| formula | space group | theory | remark | result |
|---|---|---|---|---|
| H3 Nb2 Ta1 Te6 | No. 8 | rVV10 | doubtful | harmonic average of the effective mass of holes over crystal directions 0.444 m_e |
| Hf1 S6 Si2 | No. 162 | LDA | - | harmonic average of the effective mass of holes over crystal directions 0.736 m_e |
| Mg$_{2}$BeZnS$_{4}$ (magnesium beryllium zinc sulfide) | No. 160 | r2SCAN | - | harmonic average of the effective mass of holes over crystal directions 0.669 m_e |
| Cd1 S2 Se2 Zn3 | No. 6 | r2SCAN | - | harmonic average of the effective mass of holes over crystal directions 0.392 m_e |
| CsCaP | P4/nmm | PBEsol | - | harmonic average of the effective mass of holes over crystal directions 1.008 m_e; G$_{H}$ 12.68 GPa; polycrystalline Young's modulus (Hill) 32.36 GPa; stiffness matrix element C11 50.16 GPa; stiffness matrix element C12 8.35 GPa |
| Ge2 Hf1 O8 Zr1 | No. 119 | PBEsol | - | harmonic average of the effective mass of holes over crystal directions 2.360 m_e; G$_{H}$ 87.03 GPa; polycrystalline Young's modulus (Hill) 229.3 GPa; maximum zone-centre vibrational frequency of the computational cell 887.0 cm-1; energy relative to the composition-weighted average of ZrGeO$_{4}$ and HfGeO$_{4}$ in their I41/amd forms 0.140 meV atom⁻¹; Poisson's ratio ν$_{H}$ in the Hill approximation 0.317 |
| BaMgO$_{2}$ (barium magnesium oxide) | No. 129 | r2SCAN | doubtful | harmonic average of the effective mass of holes over crystal directions 1.541 m_e |
| Al6 As5 Sb1 | No. 115 | LDA | doubtful | harmonic average of the effective mass of holes over crystal directions 0.237 m_e |
| LiBaSrCuO4 | Pmmm | HSEsol | - | harmonic average of the effective mass of holes over crystal directions 1.021 m_e; G$_{H}$ 46.38 GPa; polycrystalline Young's modulus (Hill) 120.8 GPa; maximum zone-centre vibrational frequency of the computational cell 602.7 cm-1; energy relative to the composition-weighted average of LiSr$_{2}$CuO$_{4}$ and LiBa$_{2}$CuO$_{4}$ in their P4/mmm forms 13.64 meV atom⁻¹; Poisson's ratio ν$_{H}$ in the Hill approximation 0.302 |
| H2InI2Br3 | P1 | r2SCAN+D3(BJ) | doubtful | harmonic average of the effective mass of holes over crystal directions 1.309 m_e |
| Bi1 I1 Se1 | No. 12 | r2SCAN+D3(BJ) | - | harmonic average of the effective mass of holes over crystal directions 0.769 m_e |
| Zn5NiV4O16 | C2/m | PBEsol | - | harmonic average of the effective mass of holes over crystal directions 4.379 m_e; G$_{H}$ 52.87 GPa; polycrystalline Young's modulus (Hill) 139.8 GPa; maximum zone-centre vibrational frequency of the computational cell 871.6 cm-1; maximum local spin moment 1.492 Bohr magnetons; energy relative to the composition-weighted average of Zn$_{3}$V$_{2}$O$_{8}$ and Ni$_{3}$V$_{2}$O$_{8}$ in their Cmce forms 2.180 meV atom⁻¹ |
| Cu2 S2 Se1 Si1 | No. 44 | v2-sregTM | doubtful | harmonic average of the effective mass of holes over crystal directions 1.123 m_e |
| PNO2Cl6 | C2/m | mTASK | doubtful | harmonic average of the effective mass of holes over crystal directions 3.018 m_e |
| Cd3 Hg1 Se1 Te3 | No. 160 | r2SCAN | - | harmonic average of the effective mass of holes over crystal directions 0.131 m_e |
| La$_{2}$GdAl$_{3}$Te$_{6}$ (lanthanum gadolinium aluminum telluride) | No. 1 | r2SCAN | - | harmonic average of the effective mass of holes over crystal directions 0.129 m_e; G$_{H}$ 33.70 GPa; polycrystalline Young's modulus (Hill) 82.85 GPa; maximum zone-centre vibrational frequency of the computational cell 290.7 cm-1; maximum local spin moment 7.119 Bohr magnetons; energy relative to the composition-weighted average of LaAlTe$_{2}$ and GdAlTe$_{2}$ in their Pm forms 3.955 meV atom⁻¹ |